{"formula": "GeS (germanium(II) sulfide)", "case": "2D slab, using the GeSe cell parameters", "xc": "HSE06", "VBM depth below vacuum [eV]": 5.73}
{"formula": "TiSSe", "case": "2D slab, using the ZrSSe cell parameters", "xc": "PBE", "remark": "doubtful", "VBM depth below vacuum [eV]": 5.64}
{"formula": "InS (indium(II) sulfide)", "case": "2D slab, biaxial strain ε_∥ = -0.5%", "xc": "HSE06@PBE", "VBM depth below vacuum [eV]": 6.18}
{"formula": "W2MoS5Se", "case": "sheet, -1% uniaxial strain along a shortest lattice vector", "xc": "PBE", "remark": "doubtful", "VBM depth below vacuum [eV]": 5.77}
{"formula": "WS2 (tungsten(IV) sulfide)", "case": "2D slab, biaxial strain ε_∥ = +0.5%", "xc": "PBE", "VBM depth below vacuum [eV]": 5.72}
{"formula": "ordered In0.5AlGa0.5Se3", "case": "2D slab, biaxial strain ε_∥ = +1.2%", "xc": "optB88-vdW", "remark": "doubtful", "VBM depth below vacuum [eV]": 6.07}
{"formula": "MoSe2 (molybdenum(IV) selenide)", "case": "2D slab", "xc": "LDA", "VBM depth below vacuum [eV]": 5.62}
{"formula": "Mn2PSbS6", "case": "2D slab", "xc": "PBE", "remark": "doubtful", "VBM depth below vacuum [eV]": 4.90}